amorphous Si₂N₂O functionalized with NH₂ at 1.7/nm², OH at 3.4/nm² and NH at 3.4/nm², reaction N-H* + SiH4 → N-SiH3* + H2, 1.18 nm² cell by rev-vdW-DF2//r²SCAN+rVV10 (remark: not checked against measurements; its edge-sharing tetrahedra may be unusually reactive; one patch of a glass that a learned potential made; the slab has a lower form) => reaction energy to the adsorbed products, relative to the separated reactants -0.46 eV, overall reaction energy, separated reactants to separated products -0.42 eV, desorption energy E_des of the gas-phase product 0.04 eV